Simulation summary

Ba2HCl2F in P4/nmm
functional: r2SCAN
density: 4.33 g/cc
decomposition energy ΔE_d (compound minus competing phases): 0 meV/atom
cohesive energy per atom: 4.40 eV per atom

SrIr2O6 in P-31m
functional: r2SCAN
density: 7.46 g/cc
decomposition energy ΔE_d (compound minus competing phases): 13 meV/atom
cohesive energy per atom: 5.08 eV per atom

Al5O6(BO3) in Cmc2_1
functional: r2SCAN+rVV10
density: 2.95 g/cc
decomposition energy ΔE_d (compound minus competing phases): 19 meV/atom
cohesive energy per atom: 6.61 eV per atom
lab value: density 2.92 g/cm³ (ceramic, 99% dense)

Li2TiWO6 in R3, without spin polarization
functional: r2SCAN+U
density: 5.68 g/cc

FeTaTe3 in P2_1/m
functional: r2SCAN+rVV10
density: 7.69 g/cc
decomposition energy ΔE_d (compound minus competing phases): -9 meV/atom
cohesive energy per atom: 4.46 eV per atom

TlAgHgSe3 in Cm
functional: r2SCAN+rVV10
density: 7.20 g/cc
decomposition energy ΔE_d (compound minus competing phases): 35 meV/atom
cohesive energy per atom: 2.61 eV per atom
total density of states (TDOS) at E_F: 0.02 per eV per atom

NbVB3 in Cmcm
functional: r2SCAN
density: 6.38 g/cc
decomposition energy ΔE_d (compound minus competing phases): 11 meV/atom
cohesive energy per atom: 6.76 eV per atom
total density of states (TDOS) at E_F: 0.36 per eV per atom

orthorhombic perovskite LaCrO3
functional: r2SCAN+U
density: 6.73 g/cc
lab value: density 6.7 g/cm³

double perovskite La2MgTiO6, without spin polarization
functional: r2SCAN
density: 6.06 g/cc
cohesive energy per atom: 6.70 eV per atom

Al2Se3 in Cc
functional: r2SCAN+rVV10
density: 3.90 g/cc
cohesive energy per atom: 4.11 eV per atom
lab value: density 3.91 g/cm³ (monoclinic); Al2Se3 (phase not stated): cohesive energy 3.93 eV per atom (heats of formation)

NdFe6Ga6 in Immm
functional: r2SCAN
density: 7.88 g/cc
decomposition energy ΔE_d (compound minus competing phases): 38 meV/atom
total density of states (TDOS) at E_F: 0.52 per eV per atom

Nb2FeAl3 in P6_3/mmc
functional: r2SCAN
density: 5.91 g/cc
decomposition energy ΔE_d (compound minus competing phases): -30 meV/atom
cohesive energy per atom: 5.13 eV per atom
total density of states (TDOS) at E_F: 0.34 per eV per atom